Simulation summary

DFT (r2SCAN) gives the complex formed by fluorine replacing carbon and vanadium replacing silicon in 4H-carborundum (space group No. 186) (4H polytype, charge -1, Cs symmetry, atom: the defect's F, with 1 Si and 1 V as neighbours) an Einstein wavenumber ν̃_E in the stiffest direction with the remaining atoms held fixed of 729 cm^-1, an Einstein-oscillator wavenumber ν̃_E for one atom vibrating along its second-stiffest axis in an otherwise rigid lattice of 252 cm^-1 and an Einstein wavenumber along the softest principal axis (all other atoms fixed) of 175 cm^-1.